Calculated properties

crystal; space group; theory; optical absorption edge at 1 μm⁻¹ (direct transitions only) [eV]; computed E_onset − E_g [eV]; optical absorption edge at 10 μm⁻¹ (direct transitions only) [eV]; direct optical absorption coefficient α at λ = 589 nm [per μm]; ideal solar cell efficiency for a 0.5 μm thick absorber with direct absorption only [%]
BiCrO3 (bismuth chromium oxide); R3m; r²SCAN+U shifted to the HSE06 gap; 3.81; 0.50; 4.31; 0.00; 0.5
CsRb2SrBr5 (cesium rubidium strontium bromide); Immm; r²SCAN+rVV10 shifted to the HSE06 gap; 5.25; 0.25; 6.37; 0.00; 0.0
SnRhSbO6; P42nm; r²SCAN shifted to the HSE06 gap; 3.50; 0.85; 3.99; 0.00; 1.7
NH4N2SO2F5; P21/m; r²SCAN+rVV10 shifted to the HSE06 gap; 5.68; 0.08; 5.95; 0.00; 0.0